Q: What does HSE give for a neutral carbon interstitial defect in Ca₂Mg₅As₃N₂ [I4/mmm] (24-atom cell)?
A: The electronic DOS in a window of about ±0.4 eV centered on the Fermi energy is 0.004 states/eV per atom.

Q: What does HSE give for Mg substituting for Co (12-fold site) in Co4N [Pm-3m] (6.25% Mg) (remark: doubtful: the cells may be in different spin or electronic states, so their differences needn't come from the stated change)?
A: The total spin moment m_s of the cell is 25.15 μ_B and the largest atomic spin magnetic moment is 2.141 μ_B.

Q: What does PBEsol+DMFT give for Mn₂VPO₇ [Cm]?
A: The max. long-lived d moment (PM state) is 4.841 μ_B and the max. instantaneous d moment is 4.857 μ_B.

Q: What does HSE give for a film with its surfaces parallel to the (0001) planes of Pt₂Au (about 14 Å thick ({111} on the underlying cubic axes))?
A: The E_vac − E_F is 5.85 eV.

Task: estimate the rVV10 result for a sheet of SnAsTe3 [R3m] (3 layers).
Answer: E_vac − E_F 5.12 eV

Q: What does r2SCAN+SOC give for Sn substituting for Sb (6-fold site) in CaV3Sb4 [Fmmm] (1 in 16)?
A: The electronic DOS in a window of about ±0.4 eV centered on the Fermi energy is 0.715 states/eV per atom.

Q: What does LDA give for a neutral iron-on-gold antisite in Hf₅Fe₂Au [I4/mcm] (32-atom cell)?
A: The electronic DOS in a window of about ±0.4 eV centered on the Fermi energy is 0.968 states/eV per atom.

Q: What does HSE give for MgZn₃C₄N₈ [C2]?
A: The average distance from Zn to its 4 nearest neighbors is 2.025 angstrom and the average distance from Mg to its 4 nearest neighbors is 2.054 angstrom.

Q: What does r²SCAN give for YZn₄Ga₂ [Cmmm]?
A: The unit cell dimension a is 4.064 angstrom, the b-axis length is 14.42 angstrom, the lattice parameter c is 4.031 angstrom, the mass density is 6.886 g/cm3, the avg. NN distance r_NN is 2.579 angstrom and the minimum nearest-neighbour distance is 2.428 angstrom.

Task: estimate the PBEsol+DMFT result for a film with its surfaces parallel to the (0001) planes of CoNi₃Cu₂ (about 12 Å thick, with Pt for the outermost Ni).
Answer: max. long-lived d moment (PM state) 1.400 μ_B, max. instantaneous d moment 1.783 μ_B and quasiparticle mass enhancement 2.946

Task: estimate the HSE result for a film with its surfaces parallel to the (001) planes of BaCaSn (about 10 Å thick).
Answer: calculated energy gap 0.63 eV

Q: What does MACE-MPA-0 (machine-learned potential) give for a gallium dopant on a germanium site in NaCl-type ThGe (1 in 16)?
A: The ΔE_sub is 1.19 eV.